Task: estimate the PET-OMat-S (machine-learned potential) result for trigonal HfWC [P3m1].
Answer: elastic stiffness constant C44 92.23 GPa, ν (Hill average) 0.291, longitudinal wave velocity of the polycrystalline aggregate 4.963 km s⁻¹, transverse acoustic velocity v_T in polycrystalline form 2.693 km s⁻¹ and elastic Debye temperature θ_D 370.0 K

Q: What does PBEsol give for the orthorhombic InGaAlP3(110) surface [C2221] (thickness t = 10.6 Å)?
A: The average distance from each atom to its closest neighbor is 2.369 Å, the height difference between the highest and lowest nuclei in the film is 9.942 Å and the minimum interatomic distance is 2.291 Å.

Task: estimate the HSE06 result for a (110)-cut slab of PbS (about 8 Å thick, with germanium in place of the outermost lead).
Answer: calculated minimum vertical band gap 1.512 eV

Task: estimate the PBEsol result for the (11-20) surface of InAlSb2 [R3m] (8.9 Å film).
Answer: VBM depth below vacuum 4.7 eV

Task: estimate the PBE result for the rhombohedral InGa2Al2As5(11-20) surface [R3m] (thickness t = 4.1 Å).
Answer: E_vac − E_CBM 3.6 eV

Task: estimate the r2SCAN result for a substitutional Zn impurity at the Ga site in orthorhombic InGaP2 [Pmn21] (substituted fraction x = 1/8).
Answer: length of lattice vector a 3.997 Å, unit-cell parameter b 8.043 Å, c lattice constant 5.673 Å, average bond length at the dopant site (4 nearest neighbors) 2.375 Å and relative change in volume per atom -0.268 %

Q: What does revTPSS give for the trigonal Sc2GaN3(10-10) surface [P-3m1] (thickness t = 8.2 Å)?
A: The E_vac − E_CBM is 3.4 eV.

Q: What does PBEsol give for orthorhombic WMoS2O2 [Cmmm]?
A: The near-Fermi-level density of states (DOS, window half-width ≈ 0.4 eV) is 0.464 states/eV per atom.

Q: What does WC give for a neutral Si-on-Zr antisite (site 2 of 2) in tetragonal Zr2GeSiO8 [I-4] (24-atom cell, chemical potentials of the pure elements) (remark: doubtful: it includes the strain energy of another functional's geometry)?
A: The defect formation enthalpy ΔH_f is 5.8 eV.

Task: estimate the PBEsol result for the tetragonal Fe2PtNi3(110) surface [P4/mmm] (thickness t = 3.6 Å).
Answer: net magnetization 1.4 μB/atom

Task: estimate the PW91 result for the monoclinic SrCaZn4P4(010) surface [C2/m] (thickness t = 6.0 Å).
Answer: VBM depth below vacuum 3.8 eV

Task: estimate the PBE result for the tetragonal ZnS(001) surface [P42/mnm] (thickness t = 11.4 Å) (remark: doubtful: it includes the strain energy of another functional's geometry).
Answer: surface energy 0.5 J m-2